First-principles data

Sc2Se4Sr [P2/m, monoclinic] / r2SCAN+rVV10 shifted to the HSE06 gap / long-wavelength refractive index: 2.55 / clamped-ion dielectric permittivity ε(∞): 6.48 / refractive index at 589 nm: 2.83 / birefringence Δn at long wavelengths: 0.189 / refractive-index anisotropy at 589 nm: 0.344 / direct-transition absorption onset at α = 1 × 10⁴ cm⁻¹: 2.63 eV